Within r2SCAN+rVV10, C2H4 on Si(111) whose top Si atoms each carry one H (non-dissociative adsorption, θ = 0.87 nm⁻²) (remark: at best metastable, as a reacted form is lower in r2SCAN+rVV10) is found to have a shortest nonbonded C···H distance between adsorbate C and surface H of 2.89 angstrom, a maximum change in C–H bond length upon adsorption of 0.001 angstrom and a maximum change in C–C bond length upon adsorption of 0.000 angstrom. Ni(EtCp)2 adsorbed on α-cristobalite SiO2(101) with 4.9 single silanols per nm² (non-dissociative adsorption, θ = 0.61 nm⁻²) was studied in r2SCAN+rVV10, where its shortest nonbonded C···H distance between adsorbate C and surface H equals 2.16 angstrom and its maximum change in Ni–C bond length upon adsorption equals 0.034 angstrom. Within r2SCAN+rVV10, butanal adsorbed on diamond(100)-(2×1), with one H on each dimer atom (non-dissociative adsorption, θ = 0.99 nm⁻²) is found to have a shortest nonbonded C···H distance between adsorbate C and surface H of 2.58 angstrom. propene adsorbed on hydroxylated α-Al2O3(0001), with 15.3 bridging OH per nm² (non-dissociative adsorption, θ = 0.73 nm⁻²) was studied in r2SCAN+rVV10, where its shortest nonbonded C···H distance between adsorbate C and surface H equals 2.39 angstrom. Within r2SCAN+rVV10, C2H4 adsorbed on β-Si3N4(0001) with 6.0 F and 6.0 NH per nm² (coverage 0.67 per nm², intact) is found to have a shortest nonbonded C···H distance between adsorbate C and surface H of 2.54 angstrom, a maximum change in C–C bond length upon adsorption of 0.002 angstrom and a maximum change in C–H bond length upon adsorption of 0.001 angstrom. Within r2SCAN+rVV10, C2H4 on AlN(0001) with 75% of top Al sites capped by NH2 and 25% by NH3 (non-dissociative adsorption, θ = 1.00 nm⁻²) (remark: the slab has an unscreened polarization field) is found to have a shortest nonbonded C···H distance between adsorbate C and surface H of 2.67 angstrom, a maximum change in C–H bond length upon adsorption of 0.002 angstrom and a maximum change in C–C bond length upon adsorption of 0.001 angstrom. Within r2SCAN+rVV10, CH4 on GaN(0001) with 75% of top Ga sites capped by NH2 and 25% by NH3 (non-dissociative adsorption, θ = 0.95 nm⁻²) (remark: the slab has an unscreened polarization field) is found to have a shortest nonbonded C···H distance between adsorbate C and surface H of 2.82 angstrom and a maximum change in C–H bond length upon adsorption of 0.002 angstrom.